Simulation summary

Within r²SCAN, Zr interstitial in a-Ni<sub>55</sub>W<sub>45</sub> (relaxed from the largest voids, mean over sites) (remark: a learned potential made the glass) is found to have a net Bader charge on Zr at the saddle point of the lowest-barrier jump of 1.47 e, a volume assigned to zirconium by Bader partitioning at the transition state of the lowest-activation-energy hop of 12.7 Å3, a local moment on the Zr atom at the top of the lowest migration barrier of 0 μ_B and a nearest-neighbor distance of Zr at the saddle point of the lowest-barrier hop of 2.45 Å.

Within rev-vdW-DF2, the reaction of adsorbed Ta(CH<sub>3</sub>O)<sub>3</sub>(NH<sub>2</sub>) with adsorbed H to form adsorbed Ta(CH<sub>3</sub>O)<sub>2</sub>(NH<sub>2</sub>) and CH<sub>3</sub>OH on the N-terminated (10-11) surface of ε-TaN (remark: this method missed its lab check; a much lower path may exist; only an estimate, as no saddle converged) is found to have an activation energy relative to the separately adsorbed reactants of 2.26 eV.